Simulation summary

amorphous InGaZnO_x (In/Ga/Zn molar ratio 3/1/2), Zn atom (bonded to 4 O at 1.91 to 2.12 Å), no defects, quench #7
functional: r2SCAN with semicore states
remark: such values missed their lab check; a learned potential made the glass
zinc-67 quadrupolar coupling C_Q: 28.6 MHz

cubic NaCl (sodium chloride) [#225], (211)-oriented surface, slab thickness 16.0 Å, 1×1 surface unit cell, geometry optimized, interplanar distance at the cut 1.14 Å, mixed Na/Cl termination on both faces, uppermost Cl atom
functional: DFT-r2SCAN
vertical shift from the bulk lattice site (positive towards the vacuum): 0.76 Å
in-plane shift Δr_∥ from the bulk lattice site: 2.26 Å
Bader charge: -0.87 e
shortest chlorine-sodium distance: 2.604 Å

the reaction WOF4(g) + 5/2 Si2H6(g) → WSi2(s) + 2 SiF2(g) + SiO(g) + 15/2 H2(g)
functional: ωB97M-V with measured sublimation enthalpies and rev-vdW-DF2's formation energy of the solid
remark: this method missed its lab check
heat of reaction at 298 K (ΔH): -1.64 eV

β-Si3N4(0001) with NH2 and NH coverages of 6.0 and 6.0 nm⁻², band of the symmetric N-H stretch of weakly hydrogen-bonded NH2 bonded to Si (2 modes per cell) at the reacting site after the step N-MoF5* + N2H4 → N-MoF4(NHNH2)* + HF (earlier: MoF6 binds at N-H and loses F as HF; one surface proton had also moved), 1.5 nm² supercell
functional: rev-vdW-DF2
remark: the product may have lower forms
d_avg of the bonds involved in the stretching mode: 1.021 Å

reaction Mo(N(CH3)2)* → Mo(CH3NCH2)* + H* on Si-terminated Mo5Si3(110)
functional: optB88-vdW//rev-vdW-DF2
remark: this method puts whole depositions too far uphill
reaction energy at infinite separation of the adsorbed species: 0.14 eV

gas-phase ion-pair dissociation e⁻ + CoH2 → CoH⁺ + H⁻ + e⁻
functional: CCSD(T)//ωB97X-D3(BJ)
remark: not checked against measurements
thermodynamic threshold energy at 0 K: 9.71 eV

am-InGaZnO4, In atom (bonded to 5 O and 1 H; to 5 O without the defect; 1.98 Å from the defect) at interstitial H (charge -1; as H on metal; nearest metals In at 1.9 Å, In at 2.0 Å, Ga at 3.2 Å, Ga at 3.3 Å and Ga at 3.4 Å)
functional: LAK on r2SCAN geometries
remark: such values missed their lab check, which had only other elements; a learned potential made the glass; usually not the lowest form at this charge; includes a lasting rearrangement of the glass
quadrupole coupling constant C_Q of ¹¹⁵In: 241 MHz

Si4O5N2 in non-crystalline form, reaction Si-N + HF → Si-F + H-N of one molecule with one Si-N bond, for one 1.62 Å Si–N bond chosen for its low-energy transition state, attacked Si coordinated by 4 N, leaving N by 2 Si, Si–N–Si angle 142°
functional: r2SCAN+rVV10
remark: not checked against measurements; a learned potential made the glass
energy of the pre-reaction complex relative to the gas-phase molecule and the bare glass: -0.58 eV

organosilicate glass (SiCOH) with 25% of the bridging O atoms replaced by CH2 (Si32C16O48H32 supercell), reaction Si-O + HBr → Si-Br + H-O of one molecule with one Si-O bond, representative scissile bond of 1.62 Å, attacked Si center 4-fold coordinated by O, departing O 2-fold by Si with a bond angle of 136°
functional: r2SCAN+rVV10
remark: not checked against measurements; the glass is a bond-switching model
energy of the pre-reaction complex relative to the gas-phase molecule and the bare glass: 0.33 eV

gas-phase dissociative ionization e⁻ + WCpH2 → WCpH + H⁺ + 2 e⁻
functional: ωB97M-V//ωB97X-D3(BJ)
remark: not checked against measurements; a ground state's spin is unsure
thermodynamic threshold energy at 0 K: 16.56 eV

SiClCH3 adspecies on the Si termination of Mo3Si(110)
functional: optB88-vdW//rev-vdW-DF2
remark: the same calculation in rev-vdW-DF2 missed its lab check
ΔE_form (ref. CH4(g), SiH4(g), HCl(g), H2(g)): -1.57 eV

P4mm BaTiO3(001) ferroelectric capacitor with MoO2-terminated SrMoO3(001) top and bottom electrodes in short circuit, 17 cation layers, BaO-terminated, cubic perovskite SrMoO3 strained to match the film, abrupt interfaces, single domain
functional: r2SCAN+rVV10
remark: not checked against measurements
mid-film strain along the film normal, referenced to bulk with identical in-plane lattice constants: -0.8 %
average out-of-plane polar displacement of cations relative to anions in the bulk: 0.14 Å

amorphous SiO2 with 4.1 OH/nm², reaction O-H* + Ru(EtCp)2 → O-Ru(EtCp)* + EtCpH (Ru(EtCp)2 = bis(ethylcyclopentadienyl)ruthenium) at a full inhibitor layer of butyl(dimethylamino)dimethylsilane (bound by SiMe2(nBu)(NMe2) + H* → SiC6H15* + C2H7N; 2.1 per nm²), cell footprint 1.45 nm², gas pressure set to 10 Pa
functional: transition-state theory on r2SCAN+rVV10
remark: not checked against measurements; an unconfirmed saddle; one patch of a glass that a learned potential made; the separated products may be too high; the slab has a lower form; with estimated vibrations
base-10 logarithm of the per-site net rate in s⁻¹ at 150 °C, assuming no competing reactions: -26.4
base-10 logarithm of the per-site net rate in s⁻¹ at 250 °C, assuming no competing reactions: -21.9
base-10 logarithm of the per-site net rate in s⁻¹ at 350 °C, assuming no competing reactions: -18.9

amorphous In-Ga-Zn oxide (In:Ga:Zn = 2:1:1), O atom (bonded to 1 In, 1 Ga and 1 Zn; 2.43 Å from the defect) at interstitial H (charge -1; as a hydroxyl; nearest metals In at 2.6 Å, In at 2.7 Å, Zn at 2.8 Å, Ga at 2.8 Å and Zn at 3.2 Å)
functional: HSE06 on r2SCAN geometries
remark: such values missed their lab check; a learned potential made the glass; it may ionize in a larger cell; metals trap two of the electrons, and in HSE06 such forms are almost never as stable as charge +1
NQCC C_Q for ¹⁷O: 5.42 MHz

zinc-blende GaAs [F-43m], Te on As's site
functional: DD-RSH-CAM
remark: this method missed its lab check
q_max (stable charge states): 1 e
lower limit of the stable charge states: 0.00 e

diffusion of the Ni self-interstitial in bulk fluorite NiSi2
functional: DFT-r2SCAN
remark: not checked against measurements; a path might leave an antisite behind
E_mig: 1.69 eV

Si0.5Ge0.5(100) 2×1 with a single F bonded to each dimer atom, etch step (*Ge)2(*SiF)GeF + F(g) → (*Ge)2GeF2 + *SiF• (F• breaking the Ge-Si dimer bond, from the Ge side), surface unit cell of 1.22 nm²
functional: HSE06-D3(BJ)//r2SCAN+rVV10 with a ωB97M-V cluster correction
remark: r2SCAN+rVV10 missed its lab check on barriers; a barrierless path may exist; its electronic state is in doubt; one random arrangement of the alloy; semilocal DFT tends to lower or remove radicals' barriers
transition state energy with respect to the separated reactants: -2.46 eV
E_b,rev: 0.63 eV

an isolated pair of neutral O and Bi atoms, lowest electronic state found, head-on collision, by centre-of-mass energy
functional: scalar-relativistic PBE0
remark: not checked against measurements; lacks spin-orbit coupling, which matters here
distance of closest approach at 1 eV: 1.533 Å
distance of closest approach at 3 eV: 1.481 Å
distance of closest approach at 10 eV: 1.364 Å
distance of closest approach at 30 eV: 1.199 Å
distance of closest approach at 100 eV: 0.961 Å

H-covered Si(001)-2×1, reaction H* + H* → H2(g) (recombinative desorption) at the two atoms of one dimer (Si-H and Si-H), 2.36 nm² cell
functional: r2SCAN+rVV10
remark: this method missed its lab check on barriers
activation barrier: 2.69 eV
backward barrier from the adsorbed products: 0.51 eV

amorphous HfO2 with 6.7 OH/nm², reaction O-H* + Hf(OtBu)4 → O-Hf(OtBu)3* + tBuOH (Hf(OtBu)4 = tetrakis(tert-butoxo)hafnium) at a full inhibitor layer of butanethiol (bound by BuSH + OH* → C4H9S* + H2O; 3.3 per nm²), less one molecule per cell,, 1.19 nm² surface unit cell
functional: HSE06-D3(BJ)//r2SCAN+rVV10
remark: not checked against measurements; one patch of a glass that a learned potential made; the separated products may be too high
overall reaction energy, separated reactants to separated products: -0.81 eV

amorphous InGaZnO_x (In/Ga/Zn molar ratio 5/1/6), O atom (bonded to 3 In and 1 Ga; 3.31 Å from the defect) at an O vacancy (charge 0; the missing O was bonded to 2 In and 2 Zn; nearest metals In at 1.6 Å, Zn at 1.8 Å, Zn at 2.1 Å, In at 2.3 Å and Ga at 3.7 Å)
functional: LAK on r2SCAN geometries
remark: such values missed their lab check; a learned potential made the glass
NQCC C_Q for ¹⁷O: 2.16 MHz

Pca2_1 ZrO2:Y with 6.25% Y on the cation sublattice and 1.56% compensating plus 3.12% uncompensated V_O on the O sublattice, zero stress, single Zr30Y2O61 SQS, homogeneous polarization switching via the tetragonal phase
functional: DFT-PBEsol
remark: not checked against measurements
transition-state energy for polarization switching, relative to the initial polar state: 47.0 meV per formula unit
total energy change on polarization reversal with the dopant configuration frozen: 31.1 meV per formula unit
switched charge density along c divided by two (P_s): 49.3 μC cm⁻²

gas-phase reaction Fe(CO)4(PMe3) → Fe(CO)3(PMe3) + CO
functional: r2SCAN-D4//PBE0-D3(BJ)
remark: this method missed its lab check; a ground state's spin is unsure
bond dissociation enthalpy (BDE) at 298 K: 210.4 kJ mol⁻¹

[Cd(C3H4N2)(OH)(H2O)4]+ in water, octahedral, singlet, ligand bound by 1 ring N, protonated at ring N; ligand, in any protonation state: imidazole
functional: B3LYP-D4/C-PCM with 12 explicit outer waters
average Cd–N(ring) bond length: 2.256 Å
⟨r(Cd–O_OH)⟩: 2.192 Å
mean Cd–O(aqua) distance: 2.450 Å
number of hydrogen bonds accepted from the solute by outer-shell water molecules: 9
number of H-bonds accepted by the solute from the outer waters: 6

H absorbed interstitially just under the Si-terminated CoSi2(111) surface, 10.1 H/nm² adlayer (5 per cell), weakest-bound atom placed in its most stable position at most 2.58 Å beneath the surface, all others adsorbed
functional: rev-vdW-DF2
H z-coordinate relative to the top atoms of the clean slab (positive towards vacuum): -2.79 Å
H–Co NN distance: 1.47 Å
distance between H and its nearest H neighbour in the adsorbed layer: 4.28 Å
AIM atomic charge q_H: -0.25 e

Pca2₁ HfO2 with Ce on 12.5% of the cation sites, clustered on neighbouring sites, no applied stress or strain, modeled with a Hf28Ce4O64 cell
functional: DFT-r2SCAN
mean static dielectric constant at fixed strain: 24.4
ε_a at fixed strain (static, long axis): 21.3
clamped static relative permittivity along b: 26.2
static k value along the polar c axis at fixed strain: 25.6

pseudomorphic Al on monolayer MoS2, 3 monolayers
functional: r2SCAN+rVV10
surface work function: 4.60 eV
shortest adlayer–S(substrate) interatomic distance, first adlayer: 2.51 Å
Bader charge per atom in the first layer: 0.24 e
abs(m_s) per atom in the topmost layer, Hirshfeld partitioning: 0.00 Bohr magnetons

the gas-phase reaction SiCl2(CH3)2 → C2H6 + SiCl2
functional: r2SCAN+rVV10//PBE0-D3(BJ)
remark: not checked against measurements
reaction enthalpy Δ_rH at T = 298 K: 230.5 kJ mol⁻¹

AuCl + Cl⁺ + 2e⁻ channel in the electron ionization of gas-phase AuCl2
functional: B2GP-PLYP-D3(BJ)//ωB97X-D3(BJ)
remark: not checked against measurements
thermodynamic threshold energy at 0 K: 15.34 eV

the reaction CO* → C* + O* on Co/Si-terminated CoSi(100)
functional: harmonic transition-state theory on r2SCAN+rVV10//rev-vdW-DF2
remark: the same calculation in rev-vdW-DF2 missed its lab check on barriers; the surface itself rearranges; the energy of spin polarization is rev-vdW-DF2's; the slab's lower magnetic state isn't used
log10 of the backward rate constant in site⁻¹ s⁻¹ at 300 °C and unit coverages: 1.8

N(CH3)3 adsorbed on Co(0001)
functional: rev-vdW-DF2
adsorption-induced change in zero-point energy: 0.05 eV
q_Bader(ads): 0.04 e
adsorbate-induced work function change, one adsorbate per 0.85 nm²: -1.26 eV
wavenumber of the stiffest harmonic adsorbate mode: 2995 cm⁻¹

charge-compensated Y/Gd co-doped polar orthorhombic Hf0.5Zr0.5O2 (Pca2_1) with Y on 3.12% and Gd on 3.12% of cation sites and vacancies on 1.56% of O sites, no applied stress, one SQS realization with cell contents Hf15Zr15YGdO63
functional: DFT-HSE06
mean static dielectric constant at fixed strain: 22.8
ε_a at fixed strain (static, long axis): 19.7
clamped static relative permittivity along b: 24.0
static k value along the polar c axis at fixed strain: 24.7